DFT results

## HfY2O5 (Cmcm)
HSE06 hybrid DFT results
theoretical E_gap: 5.81 eV

## ZnAgNiLa2 (P21/m), (010) surface, 6.7 Å film
HSE06 hybrid DFT results
theoretical E_gap: 0.00 eV